Computed values

Q: What does LAK on r2SCAN geometries give for an O atom (bonded to 1 In, 1 Ga and 2 Zn at 1.95 to 2.17 Å) in amorphous InGaZnO4 (defect-free, quenched sample 7) (remark: such values missed their lab check; a learned potential made the glass)?
A: The ¹⁷O QCC (C_Q) is 1.68 MHz.

Task: estimate the LAK on r2SCAN geometries result for an O atom (of a hydroxyl; neighbours Zn at 2.02 Å (which has 4 O), Zn at 2.13 Å (5 O), In at 2.24 Å (6 O); H at 0.982 Å; 0.98 Å from the defect) at interstitial H (charge +1; as a hydroxyl; nearest metals Zn at 2.3 Å, In at 2.6 Å, In at 2.6 Å, Zn at 2.6 Å and In at 2.9 Å) in amorphous In-Zn mixed oxide with a molar In-to-Zn ratio of 2:1 (remark: such values missed their lab check; a learned potential made the glass).
Answer: ¹⁷O QCC (C_Q) -4.78 MHz and EFG asymmetry parameter η 0.30

Task: estimate the DFT-r2SCAN result for an O atom (bonded to 3 In and 1 Ga; 3.70 Å from the defect) at an O vacancy (charge 0; the missing O was bonded to 2 In and 2 Zn; nearest metals In at 2.1 Å, Zn at 2.1 Å, Zn at 2.6 Å, In at 3.2 Å and In at 3.5 Å) in amorphous 4:2:3 indium-gallium-zinc oxide (remark: such values missed their lab check; a learned potential made the glass; it may ionize in a larger cell; includes a lasting rearrangement of the glass; the sign means little, as η is near 1).
Answer: ¹⁷O QCC (C_Q) -2.19 MHz and EFG asymmetry parameter η 0.97

Q: What does LAK on r2SCAN geometries give for an O atom (bonded to 2 In and 2 Zn; 2.95 Å from the defect) at interstitial H (charge +1; as a hydroxyl; nearest metals Zn at 2.5 Å, Zn at 2.6 Å, Ga at 2.7 Å, In at 2.7 Å and In at 2.9 Å) in amorphous 2:2:1 indium-gallium-zinc oxide (remark: such values missed their lab check; a learned potential made the glass)?
A: The ¹⁷O QCC (C_Q) is -2.86 MHz.

Task: estimate the HSE06 on r2SCAN geometries result for an O atom (bonded to 2 In and 2 Zn; 2.77 Å from the defect) at interstitial H (charge +1; as a hydroxyl; nearest metals Zn at 2.6 Å, Zn at 2.6 Å, In at 2.6 Å, Zn at 2.8 Å and Zn at 2.8 Å) in amorphous 5:1:6 indium-gallium-zinc oxide (remark: such values missed their lab check; a learned potential made the glass; includes a lasting rearrangement of the glass).
Answer: ¹⁷O QCC (C_Q) -2.10 MHz

Q: What does HSE06 on r2SCAN geometries give for an O atom (bonded to 3 Ga; to 2 Ga without the defect; 2.83 Å from the defect) at an O vacancy holding one H (charge -1; as H on metal; the missing O was bonded to 4 Ga; nearest metals Ga at 1.9 Å, Ga at 2.1 Å, Ga at 2.2 Å, Ga at 2.3 Å and Ga at 3.2 Å) in amorphous Ga2O3 (remark: such values missed their lab check; a learned potential made the glass; metals trap two of the electrons, and in HSE06 such forms are almost never as stable as charge +1)?
A: The ¹⁷O QCC (C_Q) is 5.70 MHz.

Task: estimate the LAK on r2SCAN geometries result for an O atom (neighbours Zn at 1.95 Å (which has 3 O), Zn at 1.95 Å (4 O), In at 2.17 Å (5 O), In at 2.29 Å (5 O); 3.07 Å from the defect) at an O vacancy holding one H (charge +1; as H on metal; the missing O was bonded to 4 Zn; nearest metals Zn at 1.9 Å, Zn at 2.1 Å, Zn at 2.4 Å, Zn at 2.8 Å and Zn at 2.9 Å) in amorphous 1:1:4 indium-gallium-zinc oxide (remark: such values missed their lab check; a learned potential made the glass; the sign means little, as η is near 1).
Answer: ¹⁷O QCC (C_Q) -1.00 MHz and EFG asymmetry parameter η 0.70

Q: What does LAK on r2SCAN geometries give for an O atom (bonded to 2 In and 2 Ga; 2.22 Å from the defect) at an O vacancy (charge +2; the missing O was bonded to 2 In and 1 Ga; nearest metals Ga at 2.1 Å, In at 2.4 Å, In at 2.7 Å, Ga at 3.0 Å and Ga at 3.4 Å) in amorphous In-Ga oxide (In:Ga = 1:2) (remark: such values missed their lab check; a learned potential made the glass)?
A: The ¹⁷O QCC (C_Q) is 2.00 MHz.